Calculated properties

Calculations on ordered Ga₀.₅Al₀.₅N [P3m1] with MS2 yield an energy relative to the R3m structure of -11.11 meV/atom.
Calculations on GaS [R-3m] with revPBE0 (remark: doubtful: it includes the strain energy of another functional's geometry) yield an energy relative to the R3m structure of 4.26 meV/atom.
Calculations on ordered Cd₀.₅Zn₀.₅Te [P3m1] with vdW-DF-C09 yield an energy relative to the R3m structure of 4.33 meV/atom.
Calculations on ScInS2 [P63/mmc] with LDA (VWN) (remark: doubtful: it includes the strain energy of another functional's geometry) yield an energy relative to the R3m structure of -16.13 meV/atom.
Calculations on ordered MgSe₀.₅Te₀.₅ [P4/mmm] with r²SCAN yield an energy relative to the R3m structure of 72.55 meV/atom.
Calculations on niobium gallium carbide [R3̄m] with HSE06 (remark: doubtful: it includes the strain energy of another functional's geometry) yield an energy relative to the R3m structure of 89.42 meV/atom.
With PET-MAD-S 1.6 (machine-learned potential), we obtain for ordered Mg₀.₅Zn₀.₅S [Pmc2₁] an energy relative to the R3m structure of -7.23 meV/atom.
With HSE06+D3(BJ), we obtain for aluminium monotelluride [P6₃/mmc] (remark: doubtful: it includes the strain energy of another functional's geometry) an energy relative to the R3m structure of 309.8 meV/atom.
Calculations on SnHfO₃ [R3m] (started as R3c) with rSCAN yield an energy relative to the R3m structure of 0.17 meV/atom.
With PET-MAD-S 1.6 (machine-learned potential), we obtain for indium(II) selenide [F4̄3m] (remark: doubtful: it includes the strain energy of another functional's geometry) an energy relative to the R3m structure of 372.2 meV/atom.
With r²SCAN, we obtain for MgTe [F-43m] an energy relative to the R3m structure of 0.34 meV/atom.
With MS-PBEl, we obtain for germanium carbide [P4₂/mnm] an energy relative to the R3m structure of 97.02 meV/atom.
Calculations on aluminium monoselenide [P6₃/mmc] with MS2 (remark: doubtful: it includes the strain energy of another functional's geometry) yield an energy relative to the R3m structure of 425.1 meV/atom.
With RPA@r²SCAN, we obtain for BS [Fm-3m] an energy relative to the R3m structure of 1317 meV/atom.
Calculations on ordered ZnS₀.₅Se₀.₅ [P4̄m2] with r²SCAN yield an energy relative to the R3m structure of -2.61 meV/atom.
Calculations on chalcopyrite Ga₀.₅Al₀.₅P with AM05 yield an energy relative to the R3m structure of 0.35 meV/atom.
Calculations on germanium monotelluride [Pnma] with LDA yield an energy relative to the R3m structure of 14.04 meV/atom.